DFT results

According to r²SCAN+rVV10//rev-vdW-DF2, the step in which adsorbed MoO$_{2}$Cl$_{2}$ and adsorbed Al react to give adsorbed MoO$_{2}$Cl and adsorbed AlCl on Mo(110) (remark: this method puts whole depositions too far uphill) has a Δ$_{r}$E for separately adsorbed species of -0.06 eV.

According to r²SCAN+rVV10//rev-vdW-DF2, the reaction CH3CH* → CH3C* + H* on Ru(0001) (remark: not checked against measurements) has a Δ$_{r}$E for separately adsorbed species of -0.79 eV.

At the r²SCAN+rVV10//rev-vdW-DF2 level, dissociation of adsorbed CH$_{3}$CH(CH$_{3}$)NCCH$_{2}$ into CH$_{3}$C(CH$_{3}$)NCCH$_{2}$* and H* on Si-terminated CoSi$_{2}$(111) (remark: not checked against measurements) shows a Δ$_{r}$E for separately adsorbed species of 0.55 eV.

At the optB88-vdW//rev-vdW-DF2 level, the reaction RhCl(CO)2* + O* → RhCl(CO)* + CO2* on Rh(111) (remark: this method puts whole depositions too far uphill) shows a Δ$_{r}$E for separately adsorbed species of 0.48 eV.

At the optB88-vdW//r²SCAN+rVV10 level, the reaction Hf(MeCp)2Me(OMe) → Hf(MeCp)2(OMe)* + Me* (Hf(MeCp)2Me(OMe) = methoxo(methyl)bis(methylcyclopentadienyl)hafnium) at a full inhibitor layer of butylphosphonic acid (bound by BuPO3H2 → PC4H10O3* + ½ H2; 5.4 per nm²) on clean (111) surface of copper (1.48 nm² supercell) (remark: not checked against measurements; a product has no bond to the surface, and might desorb; a surface atom is drawn up, over an unknown barrier; the inhibitors move aside, over an unknown barrier) shows a reaction energy before product desorption, relative to the separated reactants of 1.79 eV.

According to optB88-vdW//rev-vdW-DF2, the cleavage of adsorbed TiCl$_{3}$ into adsorbed TiCl$_{2}$ and one Cl adatom on the Si-terminated (021) face of TiSi$_{2}$ in the C49 structure (lattice constants ordered a < c < b) (remark: this method puts whole depositions too far uphill; the surface itself rearranges) has a Δ$_{r}$E for separately adsorbed species of -0.02 eV.

At the HSE06-D3(BJ)//r²SCAN+rVV10 level, the reaction Cl* + H* → HCl(g) (recombinative desorption) at the two atoms of one dimer (Si-Cl and Si-H) on otherwise H-covered Si(001)-2×1, strained by −3.0% in its plane (2.22 nm² cell) (remark: not checked against measurements) shows a reaction energy with products at infinite separation of 3.02 eV, a reaction energy to the adsorbed products, before desorption of 2.68 eV and an energy cost of desorbing the gaseous product from the surface of 0.34 eV.

At the HSE06-D3(BJ)//r²SCAN+rVV10 level, the reaction O-H* + HfCp(NMe2)3 → O-Hf(C5H5)(NMe2)2* + HNMe2 (HfCp(NMe2)3 = (cyclopentadienyl)tris(dimethylamido)hafnium) at a full inhibitor layer of pyrrole (bound by pyrrole + OH* → C4H4N* + H2O; 3.3 per nm²), less one molecule per cell, on a-HfO$_{2}$ slab with 6.7 surface OH per nm² (1.19 nm² supercell) (remark: not checked against measurements; one patch of a glass that a learned potential made; the separated products may be too high) shows an overall reaction energy, separated reactants to separated products of -1.36 eV.

According to RPBE//rev-vdW-DF2, bond scission in adsorbed CH$_{3}$CH$_{2}$CH$_{2}$ yielding CH$_{3}$CHCH$_{2}$* + H* on the Ni/Si termination of NiSi(010) (Miller indices for b < a < c) (remark: not checked against measurements) has a Δ$_{r}$E for separately adsorbed species of -0.28 eV.

At the optB88-vdW//r²SCAN+rVV10 level, the reaction Ru(tmm)(CO)3 → Ru(tmm)(CO)2* + CO* (Ru(tmm)(CO)3 = tricarbonyl(trimethylenemethane)ruthenium) at a full inhibitor layer of aniline (bound by aniline → C6H6N* + ½ H2; 4.5 per nm²), less one molecule per cell, on clean TiN(100) surface (1.78 nm² supercell) (remark: not checked against measurements) shows a reaction energy before product desorption, relative to the separated reactants of -0.02 eV.

At the rev-vdW-DF2 level, the reaction AlH3Cl* + IrCl2* → AlH2Cl* + IrHCl2* on Ir(111) (remark: this method puts whole depositions too far uphill; a bond is so stretched that an adsorbate may be little more than its pieces) shows a Δ$_{r}$E for separately adsorbed species of -0.10 eV.

At the optB88-vdW//r²SCAN+rVV10 level, the reaction O-[C4H12NSi]* + Ti(NMe2)4 → O-Ti(NMe2)3* + [C4H12NSi]NMe2 (Ti(NMe2)4 = tetrakis(dimethylamido)titanium) at a full inhibitor layer of bis(dimethylamino)dimethylsilane (bound by SiMe2(NMe2)2 + H* → SiC4H12N* + C2H7N; 2.1 per nm²), less one molecule per cell, on amorphous SiO2 with 4.1 OH per nm² (1.45 nm² cell) (remark: not checked against measurements; one patch of a glass that a learned potential made; the reference layer relaxed to a lower form; the slab has a lower form) shows a reaction energy before product desorption, relative to the separated reactants of -0.32 eV and an overall reaction energy, separated reactants to separated products of -0.23 eV.

At the optB88-vdW//rev-vdW-DF2 level, SiH$_{2}$N(CH$_{3}$)$_{2}$* → SiHN(CH$_{3}$)$_{2}$* + H* on the Si-terminated tetragonal MoSi$_{2}$(112) surface (remark: not checked against measurements; the surface itself rearranges) shows a Δ$_{r}$E for separately adsorbed species of -0.02 eV.

At the r²SCAN+rVV10//rev-vdW-DF2 level, the reaction BCl* + H* → HCl* + B* on Co(0001) (remark: not checked against measurements) shows a Δ$_{r}$E for separately adsorbed species of 2.27 eV.

At the r²SCAN+rVV10//rev-vdW-DF2 level, the reaction AlH2(CH3)* → AlH(CH3)* + H* on Al/Ni-terminated NiAl(110) (remark: this method puts whole depositions too far uphill) shows a Δ$_{r}$E for separately adsorbed species of -0.31 eV.

At the HSE06-D3(BJ)//r²SCAN+rVV10 level, the reaction Si2H6(g) → SiH3* + SiH3* (dissociative adsorption; SiH3 goes to the As atom and SiH3 to the Si atom) at the two atoms of one dimer (bare Si and bare As) on otherwise hydrogen-covered silicon (001)-(2×1) surface (2.36 nm² surface cell) (remark: not checked against measurements; its electronic state is in doubt) shows a reaction energy ΔE, separated reactants → product of -0.82 eV.

At the optB88-vdW//rev-vdW-DF2 level, the dissociation step *Si(CH$_{3}$)$_{2}$(OH) → *Si(CH$_{3}$)(OH) + *CH$_{3}$ on the (110) facet of W (remark: not checked against measurements) shows a Δ$_{r}$E for separately adsorbed species of -0.29 eV.

At the optB88-vdW//rev-vdW-DF2 level, the dissociation of adsorbed CH$_{2}$NC into adsorbed CHNC and H on Ni(111) (remark: not checked against measurements) shows a Δ$_{r}$E for separately adsorbed species of 0.28 eV.

At the optB88-vdW//rev-vdW-DF2 level, the reaction TiF4* + AlI2* → AlFI2* + TiF3* on Al-terminated γ-TiAl(110) (remark: this method puts whole depositions too far uphill) shows a Δ$_{r}$E for separately adsorbed species of 0.53 eV.

According to rev-vdW-DF2, the reaction Zr(N(CH3)2)* → Zr* + N(CH3)2* on Si-terminated ZrSi2(021) (axes c < a < b) (remark: this method puts whole depositions too far uphill) has a Δ$_{r}$E for separately adsorbed species of 0.05 eV.

According to ωB97M-V//r²SCAN+rVV10, the reaction N-H* + N-Hf(NEtMe)3* → (N)2Hf(NEtMe)2* + HNEtMe (later ligand exchange; following N-H* + Hf(NEtMe)4 → N-Hf(NEtMe)3* + HNEtMe; the grafted Hf is bonded to one NH and one NH2 of the surface) on β-Si$_{3}$N$_{4}$(0001) terminated with 6.0 NH$_{2}$ and 6.0 NH groups per nm² (1.50 nm² surface cell) (remark: not checked against measurements) has a reaction energy with products at infinite separation of 0.49 eV, an energy change of reaction to the separated products at the most favorable site identified of 0.37 eV, a reaction energy to the adsorbed products, before desorption of -0.09 eV and an energy cost of desorbing the gaseous product from the surface of 0.58 eV.

According to rev-vdW-DF2, the reaction cyclo[CH2CH2CHCHCH]* → CpH* + H* on Al/Co-terminated CoAl(110) (remark: not checked against measurements) has a Δ$_{r}$E for separately adsorbed species of -0.72 eV.

At the HSE06-D3(BJ)//r²SCAN+rVV10 level, the reaction O-H* + O-WCl4* → (O)2WCl3* + HCl (later ligand exchange; following O-H* + WCl5 → O-WCl4* + HCl; the grafted W is bonded to one O of the surface) on hydroxylated α-Al$_{2}$O$_{3}$ substrate, (0001) face, bridging OH site density 15.3 nm⁻² (1.37 nm² surface cell) (remark: not checked against measurements) shows a reaction energy with products at infinite separation of 0.65 eV, an energy change of reaction to the separated products at the most favorable site identified of 0.49 eV, a reaction energy to the adsorbed products, before desorption of 0.17 eV and an energy cost of desorbing the gaseous product from the surface of 0.48 eV.

According to RPBE//r²SCAN+rVV10, the etch step (*Si)2GeF2 → the surface without it + GeF2(g) (GeF2 leaving; once the site has reacted with 1 F2) on Si$_{0.5}$Ge$_{0.5}$(100) (2×1) reconstruction with one F on each atom of the dimers (Ge site with initial d(Ge–F) = 1.72, 1.77 Å and d(Ge–Si) = 2.39, 2.40 Å, 1.22 nm² supercell) (remark: r2SCAN+rVV10 missed its lab check on desorption; one random arrangement of the alloy) has a ΔE$_{rxn}$ (to separated products) of 1.06 eV and a desorption energy of the gaseous reaction product of 0.07 eV.